Compound; Space group; System; Theory; Remark; Result
ordered InP0.75As0.25; Cm; +1% (001) biaxial strain; DFT (r2SCAN); -; "longest distance from In to its first shell of neighbours 2.641 Å; strain normal to the (001) plane -0.857 %"
Pd-In-Sn compound Pd3In4Sn; P4mm; -; PBE+D3(BJ); -; formation energy -0.33 eV/atom
CuAu-I ordered GaInAs2; P-4m2; -; DFT (PBEsol); -; "density 5.467 g/cm³; mean distance to the nearest neighbour 2.513 Å; lattice constant a 4.146 Å; lattice constant c 5.908 Å; mean distance from the In site to its 4 nearest neighbours 2.615 Å"
TcNBr; P-6m2; -; rVV10; -; volume 14.9 Å³/atom
Pd4Se; P-421c; -0.5% biaxial strain in the (001) plane; DFT (PBE); -; density of states within about 0.2 eV of the Fermi level 0.472 states/eV per atom
ZnCdSSe; Pm; uniaxially strained by +2% along [010], zero transverse strain; DFT (PBEsol); -; electron effective mass 0.09 m_e
indium gallium aluminum nitride (InGaAlN3); Cm; +1.2% strain applied along the [100] axis; DFT (PBE); -; "energy relative to the unstrained cell 1.266 meV/atom; uniaxial stress, positive in tension 2.754 GPa"
ordered MoTe1.5S0.5; -; 2D sheet; HSE06@PBE; doubtful; electron affinity 3.20 eV
rocksalt NbC; -; -; rSCAN; -; "density of states within about 0.2 eV of the Fermi level 0.350 states/eV per atom; mean Fermi velocity 8.485 10⁵ m/s"
W2Ti2S7Se; Pm; -; rev-vdW-DF2; -; volume 19.0 Å³/atom
ordered Ge2.5Sn0.5N4; Pm; -; HSEsol; -; calculated smallest direct gap 2.634 eV
Nb2S3Se; P3m1; -; GFN1-xTB (tight binding); without LO-TO splitting; highest zone-center phonon 342 cm-1